Formula; Symmetry; Functional; Electronic contribution to the relative permittivity at the HSE06 level
SrGeN2; R-3m; HSE06, on the structure from r2SCAN+rVV10; 7.02
Bi3(TeO6)(BO3); P63; HSE06, on the structure from r2SCAN; 4.52
CdO3Te; Pnma; HSE06, on the structure from r2SCAN; 4.27
AgCNS; P6_3mc; HSE06, on the structure from r2SCAN; 3.15
OSSi; I2_12_12_1; HSE06, on the structure from r2SCAN; 3.31
AsF4Tl; P2_1/m; HSE06, on the structure from r2SCAN; 2.69
CaN4Pa2; Pnma; HSE06, on the structure from r2SCAN; 7.43
RbNaTa2O6; R3m; HSE06, on the structure from r2SCAN; 4.38